First-principles data

## WSSe (Pnnm, orthorhombic), 2D sheet, 2 layers
rev-vdW-DF2 results
hole mass (harmonic mean over directions): 1.192 m_e

## YSi₂ (P6/mmm, hexagonal), Bi_Si, 1 in 16
rVV10 results
remark: doubtful: it includes the strain energy of another functional's geometry
substitution energy: 1.75 eV

## BiInSb₂Te₆ (Pm, monoclinic), 2D sheet, 2 layers
HSE06+D3(BJ) results
remark: doubtful
ionization energy: 5.22 eV

## ZnCdGe2N4 (Pc)
GGA-PBEsol results
volume: 12.2 Å³ per atom

## Mg3SeTe2 (Cm)
r2SCAN meta-GGA results
volume: 31.0 Å³ per atom

## Cs₂AuCdO (P2₁/m, monoclinic), (010) facet, 9.7 Å film
GGA-PBEsol results
surface energy: 0.26 J/m²

## BaMg₂FeH₈ (P3̄m1, trigonal)
HISS results
computed band gap: 4.41 eV

## LaAuGa2 (R-3m), Si substituting for Ga, 1 in 16
HSE06 hybrid DFT results
density of states within about 0.4 eV of the Fermi level: 0.363 states/eV per atom

## TaRhCoZn (I4̄m2, tetragonal)
SOGGA results
density of states within about 0.4 eV of the Fermi level: 0.423 states/eV per atom

## La2ScPd4Sb3 (C222), Sr substituting for La, 1 in 6
HSE06 hybrid DFT results
density of states within about 0.4 eV of the Fermi level: 0.370 states/eV per atom

## SiC (C2, monoclinic), Ge_Si (site 2 of 3), 1 in 15
r2SCAN meta-GGA results
remark: doubtful: the cells may differ in a second way, such as a distortion that only some of them made, so their differences needn't come from the stated change
substitution energy: 0.91 eV

## SrReF6 (Fm-3m), (001) surface, 13.0 Å film
r2SCAN+rVV10 results
magnetic moment: 0.38 μB per atom